Simulation summary

compound; case; method; remark; E_a from the adsorbed state [eV]; E_TS − E(separated reactants) [eV]
amorphous WO₃ with 4.1 × 10¹⁴ OH/cm² (model of W native oxide); reaction OH* + aniline → NHPh* + H2O, 1.46 nm² cell; r²SCAN+rVV10; "this method missed its lab check on barriers; from a constrained structure, not a true saddle; one patch of a glass that a learned potential made"; 1.73; 0.64